Task: estimate the r2SCAN meta-GGA result for the (11-20) face of AlCr₄GeC₂ (space group P-6m2) (7.1 Å film) (remark: doubtful).
Answer: net magnetization 0.8 μB/atom

Task: estimate the HSE06 hybrid DFT result for the (110) surface of Y2RuNi (space group P4/mmm) (4.7 Å film).
Answer: calculated band gap 0.0 eV

Task: estimate the r2SCAN meta-GGA result for Y_{Mo} (q = 0) in MoY₃C₃ (space group Cmcm) (28-atom cell, from the pure elements).
Answer: formation energy E_f 2.4 eV

Q: What does r2SCAN meta-GGA give for the (10-10) face of CrTiAs (space group P-62m) (22.7 Å film) (remark: doubtful)?
A: The surface energy σ is 1.6 J m-2.

Q: What does HSE06 hybrid DFT give for the (100) surface of Cu2ZnAl2 (space group Pmmn) (6.1 Å film)?
A: The calculated band gap is 0.0 eV.

Task: estimate the PET-OMat-S (machine-learned potential) result for GaNi₂La₂ (space group C2/c) (remark: without LO-TO splitting).
Answer: highest phonon wavenumber at q = 0 (without LO–TO splitting) 168 cm^-1

Q: What does HSE12s+SOC give for Ir₄ZrHf₃Sb₄ (space group P-42m)?
A: The atomic volume is 21 Å³/atom.

Q: What does MACE-MPA-0 (machine-learned potential) give for Co₄Hf₃Si₄ (space group Immm)?
A: The incompressibility is 199 GPa.

Task: estimate the MACE-MPA-0 (machine-learned potential) result for Ni₂CoIrSc₄ (space group R-3m).
Answer: G_VRH 51.13 GPa, E_Hill 135.2 GPa, elastic tensor component C11 193.3 GPa, elastic tensor component C12 93.73 GPa, elastic tensor component C13 94.07 GPa and elastic tensor component C33 191.5 GPa

Task: estimate the r²SCAN+SOC result for the (001) face of AlCu₂Ag (space group Pmmn) (14.0 Å film).
Answer: surface energy σ 1.1 J m-2

Task: estimate the DFT (PBEsol) result for the (10-10) surface of PbAl2ZrO6 (space group P-3m1) (11.9 Å film).
Answer: calculated smallest direct gap 1.815 eV

Task: estimate the HSE06 hybrid DFT result for V_{Pd} (q = 0) in ZnPd₂Mg (space group I4/mmm) (32-atom cell, from the pure elements) (remark: doubtful: it includes the strain energy of another functional's geometry).
Answer: formation energy E_f 2.0 eV